DFT results

According to derived from the study of a defect (r2SCAN, against HSE06's band edges), and from the study of self-trapping (r2SCAN, with the carrier's self-interaction removed), scheelite-type MoBaO4 [I41/a] has a ΔE for replacing h⁺ with H⁺ of -1.42 eV.
According to derived from the study of a defect (r2SCAN, against HSE06's band edges), and from the study of self-trapping (r2SCAN, with the carrier's self-interaction removed), Zr3SiO8 [I-42m] has a ΔE for replacing h⁺ with H⁺ of -1.18 eV.
At the derived from the study of a defect (r2SCAN, against HSE06's band edges), and from the study of self-trapping (r2SCAN, with the carrier's self-interaction removed) level, Ga2Si2O7 [C2/c] shows a ΔE for replacing h⁺ with H⁺ of -1.47 eV.
At the derived from the study of a defect (r2SCAN, against HSE06's band edges), and from the study of self-trapping (r2SCAN, with the carrier's self-interaction removed) level, a H(i) center in Bi2Si2O7 [C2/m] shows a ΔE for replacing h⁺ with H⁺ of -1.28 eV.
At the derived from the study of a defect (r2SCAN, against HSE06's band edges), and from the study of self-trapping (r2SCAN, with the carrier's self-interaction removed) level, Ga2BeO4 [R-3] shows a ΔE for replacing h⁺ with H⁺ of -1.38 eV.
At the derived from the study of a defect (r2SCAN, against HSE06's band edges), and from the study of self-trapping (r2SCAN, with the carrier's self-interaction removed) level, LiGa2ZrTa3O13 [P21] shows a ΔE for replacing h⁺ with H⁺ of -1.86 eV.
At the derived from the study of a defect (r2SCAN, against HSE06's band edges), and from the study of self-trapping (r2SCAN, with the carrier's self-interaction removed) level, VAlO4 [P3121] shows a ΔE for replacing h⁺ with H⁺ of -1.86 eV.
At the derived from the study of a defect (r2SCAN, against HSE06's band edges), and from the study of self-trapping (r2SCAN, with the carrier's self-interaction removed) level, a H(i) center in Ga2Ge2O7 [P-1] shows a ΔE for replacing h⁺ with H⁺ of -1.28 eV.